Simulation summary

HSE predicts that Hf₃NbCN₂ in I4mm, no. 107 (remark: doubtful: it includes the strain energy of another functional's geometry) has an enthalpy of formation of -1.2 eV/atom.